Simulation summary

TlHIBr (No. 160) by r2SCAN shifted to the HSE06 gap + SOC -> photon energy at which the direct absorption coefficient reaches 1 μm⁻¹ 3.69 eV, calculated absorption onset energy minus bandgap 0.18 eV, photon energy at which the direct absorption coefficient reaches 10 μm⁻¹ 3.94 eV, optical absorption coefficient for vertical transitions at a wavelength of 589 nm 0.00 per μm, ideal PCE at 0.5 μm absorber thickness (direct transitions only) 0.5 %
La₆Co₃Zn (No. 11) by DFT-r2SCAN -> DOS(EF) 0.74 per eV per atom
PuF₅ (No. 87) by r2SCAN+rVV10 shifted to the HSE06 gap -> refractive index for 589 nm light polarised normal to the c axis 1.74, index of refraction along c at a wavelength of 589 nm 1.56
ZrPdCuAl (No. 216) by DFT-r2SCAN -> V/N 15.8 Å³/atom
TlEuMo₂O₈ (No. 126) by DFT-r2SCAN -> V/N 15.5 Å³/atom
CrNi5Rh2 (I4/mmm) by DFT-r2SCAN -> magnetic polarization J 0.055 T, spin polarization of the density of states at the Fermi level -69 %
K₃Na₂TcO₆ (No. 12) by DFT-r2SCAN -> E above hull 10 meV atom⁻¹, cohesive energy of the solid 4.03 eV per atom, ρ_calc 3.49 g/cm^3
NiPdIn₄ (No. 140) by DFT-r2SCAN -> imaginary dielectric function ε2 (interband only) at 3 eV 14, imaginary dielectric function ε2 (interband only) at 5 eV 6.0
W₂Ir₉Pd (No. 123) by DFT-r2SCAN -> B0 350 GPa
AcMn₂SnO₆ (No. 1) by r2SCAN+U shifted to the HSE06 gap -> n (λ = 589 nm, E at 52° to b) 2.07, refractive index n for 589 nm light polarised at 12° to the c axis 2.35, n (λ = 589 nm, E at 13° to a) 2.42
MgCuAs₂ (No. 69) by DFT-r2SCAN -> unscreened Drude plasma energy 4.34 eV, minimum unscreened plasma energy over polarizations 2.46 eV, lowest plasmon energy 16.62 eV, LSPR quality factor −ε′/ε″ (λ = 633 nm) 0.44, total solar absorptance of an opaque surface 45 %, visible transmittance T_vis at a film thickness of 10 nm 53 %
MnFeAl2 (Pmmm) by DFT-r2SCAN -> E_form -0.26 eV per atom
Y₃Ni₂AuIn₃ (No. 189) by DFT-r2SCAN -> DOS(EF) 0.57 per eV per atom
La₂Ag₃ZnSn₄ (No. 115) by DFT-r2SCAN -> dNN(Ag–Sn) 2.65 Å, dNN(Zn–Sn) 2.76 Å, dNN(La–Sn) 3.46 Å
NaZnSbS₃ (No. 11) by r2SCAN + SOC -> SOC-induced valence-band spin splitting 0.00 meV, valence-band spin-splitting coefficient α 0.00 eV Å, spin-splitting energy ΔE (CB) 0.00 meV, linear spin-splitting coefficient of the conduction band 0.00 eV Å
Ba2IrPdIn4 (Amm2) by DFT-r2SCAN -> Ba 5p orbital occupancy per atom 5.9, DOS-weighted average of E − EF over occupied Ba 5p states -13.80 eV, Ir 5d orbital occupancy per atom 8.3, DOS-weighted average of E − EF over occupied Ir 5d states -2.08 eV, Pd 4d orbital occupancy per atom 9.4, DOS-weighted average of E − EF over occupied Pd 4d states -3.10 eV
Y₄ScS₄ (No. 87) by DFT-r2SCAN -> dNN(Sc–S) 2.62 Å, dNN(Y–S) 2.69 Å
Sr₂RhO₄ (No. 142) by DFT-r2SCAN -> spin polarization of the current -100 %
double perovskite Ca₃TeO₆ by DFT-r2SCAN -> hole effective mass at 8° from the normal to the ab plane 2.9 m0, hole effective mass along b 6.3 m0, hole effective mass at 8° from the a axis 8.1 m0
LiPrPtSn (F-43m) by DFT-r2SCAN -> V/N 20.4 Å³/atom
C₄H₁₂CuN₁₀O₈ (No. 14) by r2SCAN+rVV10 -> magnetic moment at the Cu site 0.63 μB
C8H9BF5NS (P-1) by r2SCAN+rVV10 -> electron density-of-states effective mass 1.3 m0, 300 K effective density of conduction-band states NC 3.7e+19 cm^-3, energy separation between the two lowest conduction bands 0.23 eV, hole effective mass 8.9 m0, hole density-of-states effective mass 9.0 m0, 300 K effective density of valence-band states NV 6.8e+20 cm^-3
La2Co2GaC (Immm) by DFT-r2SCAN -> average atomic basin volume of lanthanum from Bader analysis 22.9 Å³, average atomic basin volume of cobalt from Bader analysis 16.4 Å³, average atomic basin volume of gallium from Bader analysis 21.5 Å³, average atomic basin volume of carbon from Bader analysis 13.3 Å³
Sn2VF6 (C2/c) by r2SCAN+U shifted to the HSE06 gap -> long-wavelength refractive index 1.81, electronic dielectric constant 3.28, 589 nm refractive index 1.88, static electronic birefringence 0.026, birefringence (λ = 589 nm) 0.053, photon energy at which the direct absorption coefficient reaches 1 μm⁻¹ 2.71 eV
SrRh₃Sn₂ (No. 191) by DFT-r2SCAN -> elastic stiffness C11 178 GPa, elastic stiffness C12 55.9 GPa, elastic stiffness C13 98.6 GPa, elastic stiffness C33 268 GPa, elastic stiffness C44 73.5 GPa
Y₂MnZnC (No. 123) by DFT-r2SCAN -> dNN(Mn–C) 1.96 Å, dNN(Y–C) 2.47 Å, dNN(Y–Zn) 3.15 Å
HfZr2Fe9 (R-3m) by DFT-r2SCAN -> rigidity modulus 86.8 GPa, E 220 GPa, Poisson's coefficient ν 0.27, ρ_calc 8.44 g/cm^3, bulk modulus 156 GPa, AU 0.10
Y₂MgZn₁₆ (No. 160) by DFT-r2SCAN -> real part of the dielectric constant at a wavelength of 633 nm 1.6, imaginary permittivity ε″ at 633 nm 30
Ba₂Cu₆GaSi (No. 166) by DFT-r2SCAN -> B0 72 GPa
Rb₂TcF₇ (No. 59) by DFT-r2SCAN -> V/N 18.0 Å³/atom
ordered MgTa₀.₂₅Nb₀.₇₅N₂ (No. 166) by DFT-r2SCAN -> rigidity modulus 158 GPa, E 384 GPa, Poisson's coefficient ν 0.22, ρ_calc 6.66 g/cm^3, bulk modulus 228 GPa, AU 0.16
LaPt₂In₅ (No. 71) by DFT-r2SCAN -> bulk resistivity times mean free path along the axis where the product is largest 26.4 ×10⁻¹⁶ Ω m²